Calculated properties

optB86b-vdW run on single-layer WSe2 stacked on polar single-layer CuBiP2Se6, 2×2 on 1×1, polar layer lattice-matched by strain and polarized toward WSe2, contact on its copper side (remark: not checked against measurements) finished: electrostatic potential step ΔV (upper minus lower vacuum) = 0.347 V
HSE06-D3(BJ) on r2SCAN+rVV10 geometries run on van der Waals bilayer of monolayer H-MoTe2 on polar monolayer CuBiP2S6, √3×√3 on 1×1 cells, rotated by 30°, the polar layer strained to fit, the polar layer's dipole towards H-MoTe2, which lies on its side with the Cu (remark: not checked against measurements) finished: electrostatic potential step ΔV (upper minus lower vacuum) = 0.342 V
LDA run on an α-In2Se3-type monolayer of AlGaSeTe2 (Te-Al-Se-Ga-Te from the bottom), the polar form is the one with its fourfold metal below, in the reversed form with its fourfold metal above, on the polar form's lattice (remark: not checked against measurements; the polar form is unstable) finished: electrostatic potential step ΔV (upper minus lower vacuum) = 1.373 V
optB86b-vdW run on single-layer HfS2 stacked on polar single-layer CuInP2Se6, √3×√3 supercell stacked on 1×1 with a 30° rotation, lattice mismatch taken up by the polar layer, whose dipole points towards the HfS2 on its side with Cu (remark: not checked against measurements; rough, as the gap is nearly or fully closed) finished: electrostatic potential step ΔV (upper minus lower vacuum) = 0.159 V